## slab of Si(111) in which every first-layer atom is bonded to one OH, etch step (*Si)3Si(OH) + HBr(g) → (*Si)2SiBr(OH) + *SiH (HBr breaking the Si-Si back bond), cell area 1.15 nm²
HSE06-D3(BJ)//r2SCAN+rVV10 results
remark: not checked against measurements
E<sub>rxn</sub> (product minus isolated reactants): -0.37 eV

## a-InGaZnO<sub>4</sub> surface at a coverage of 6.9 OH/nm², band of the O-H stretch of weakly hydrogen-bonded OH bonded to Ga and W (one mode per cell) at the reacting site after the step O-WF5* + H2O → O-WF4(OH)* + HF (earlier: WF6 binds at O-H and loses F as HF), 1.2 nm² surface cell
r2SCAN+rVV10 results
remark: such values missed their lab check in r2SCAN+rVV10; one small patch, and a learned potential made the glass; the product may have lower forms; rough for a hydrogen-bonded group
0→1 transition wavenumber (Morse oscillator estimate): 3462 cm-1